compound  case  functional  remark  quadrupole coupling C_Q of ¹⁷O [MHz]
amorphous InGaZnO4  O atom (bonded to 1 In, 1 Ga and 1 Zn at 1.82 to 2.11 Å), defect-free, quenched sample 1  LAK on r²SCAN geometries  such values missed their lab check; a learned potential made the glass  3.90